Calculated properties

## Br in place of one Si atom 1.5 Å below the Si-terminated IrSi(011) surface, axes b < a < c
r2SCAN+rVV10 on rescaled rev-vdW-DF2 geometries results
remark: the same calculation in rev-vdW-DF2 missed its lab check on pure metals; metastable, as the impurity lies over 1 eV lower away from the site
substitutional formation energy E_f (μ_Br from gaseous HBr minus 1/2 H2, μ_Si from bulk solid Si): 4.22 eV

## an isolated pair of neutral B and Br atoms, lowest electronic state found, classical scattering by the repulsive part of the potential, by centre-of-mass energy
scalar-relativistic MP2 results
remark: not checked against measurements
σ_m at 100 eV: 2.35 Å²
σ_m at 300 eV: 1.25 Å²
σ_m at 1000 eV: 0.551 Å²
σ_m at 3000 eV: 0.221 Å²

## amorphous InGaZnO4 with a low mass density of 5.53 g cm⁻³, O atom (bonded to 2 In and 2 Zn; 3.37 Å from the defect) at an O vacancy (charge +2; the missing O was bonded to 3 In and 1 Ga; nearest metals In at 1.7 Å, Ga at 2.5 Å, In at 2.5 Å, In at 2.6 Å and Zn at 3.0 Å)
r2SCAN meta-GGA results
remark: such values missed their lab check; a learned potential made the glass; includes a lasting rearrangement of the glass; the sign means little, as η is near 1
¹⁷O quadrupolar coupling constant C_Q: 2.31 MHz
EFG asymmetry parameter η: 0.95

## Ta2Se3 (#11), r2SCAN structure, axes b < a < c
r2SCAN meta-GGA results
resistivity times electron mean free path (same λ for all states, from the directional mean of the conductivity): 38.0 ×10⁻¹⁶ Ω m²

## a-HfO2 (6.7 F/nm²), surface Hf atom (bonded to 5 O and F, and to Cl of the adsorbate; 3.2 Å below the adsorbate-free surface's top heavy atom) beside reacted MoO2Cl2 (split into ClMoO2 (on Hf and O) and Cl (on Hf)), coverage 0.84 per nm²
HSE06 ΔSCF on r2SCAN+rVV10 geometries results
remark: its lab check passed, but had no case like this; one small patch, and a learned potential made the glass; the surface is metastable, as it has a lower form; its calibration, in a metal, may not carry over; other products may be lower; less sure for a transition metal in a compound
Hf 4f7/2 core-electron binding energy (CEBE) from the adsorbate-free substrate's vacuum level on a scale anchored to one measured line: 22.14 eV

## polar dissociation of an isolated WH2F3 molecule to WH2F2⁺ and F⁻ by electron impact
ωB97M-V//ωB97X-D3(BJ) results
remark: not checked against measurements
thermochemical threshold at 0 K: 9.69 eV

## x = 1.75 composition of a-SiOₓ modeled by Si40O70, reaction Si-Si + HF → Si-F + H-Si of one molecule with one Si-Si bond, at one 2.35 Å bond picked for a low product, with the attacked Si bonded to 3 O and 1 Si, and the leaving Si to 3 O and 1 Si at angles of 106°, 111° and 113° to the bond, in the product
r2SCAN+rVV10 results
remark: the glass is a bond-switching model
net charge on the attacked Si by Bader partitioning: 3.28 e
net Bader charge on the departing Si: 3.12 e
Bader charge of the fluorine from the molecule: -0.86 e
Bader charge of the transferred hydrogen: -0.67 e

## quartz (SiO2) (#154), N at an interstitial site (N_i), net spin 0 μB at charge +1 and 1 μB at charge 0
HSE06 hybrid DFT results
remark: such barriers missed their lab check, and real ones can be far lower
Marcus activation energy for electron capture by the defect in charge state +1: 2.44 eV
classical barrier to hole trapping by the defect in charge state 0, from configuration-coordinate curves: 0.12 eV
Marcus hole-capture barrier, q = 0: 0.08 eV

## oxygen interstitial (O_i) in a-In-Ga-Zn-O with In:Ga:Zn = 4:1:1, at a site where it rests at charge 0 as a peroxide ion, with O bonded to Ga at 1.94 Å, Zn at 2.11 Å, In at 2.47 Å, and O bonded to In at 2.25 Å, In at 2.29 Å, Fermi level at the conduction band minimum, against ½O2
HSE06 hybrid DFT results
remark: a learned potential made the glass; not checked against measurements, and a related check on crystals missed; one site in one model
E_f (q = 0): 0.99 eV
E_f (q = -2): -0.40 eV

## Cu (#225), shear displacement of 1/2[1-10] across the (111) slip plane
RPBE on r2SCAN geometries results
remark: not checked against measurements
unstable stacking-fault energy, relaxed only along the normal: 464 mJ/m²

## 5-layer stack of H-MoTe2 in AbA CaC AbA CaC AbA stacking, sites lettered from the bottom, anions in capitals
optB86b-vdW results
remark: not checked against measurements
atom-averaged electrostatic potential of layer 2 minus that of layer 1 (counting from the bottom): 60.5 mV
atom-averaged electrostatic potential of layer 3 minus that of layer 2 (counting from the bottom): -49.7 mV
atom-averaged electrostatic potential of layer 4 minus that of layer 3 (counting from the bottom): 49.7 mV
atom-averaged electrostatic potential of layer 5 minus that of layer 4 (counting from the bottom): -60.5 mV

## dissociative ionization of gaseous CH2SH into H2CS + H⁺ + 2 e⁻ by electron impact, parent molecule: sulfanylmethyl radical
r2SCAN-D4//ωB97X-D3(BJ) results
remark: not checked against measurements
thermochemical threshold at 0 K: 15.69 eV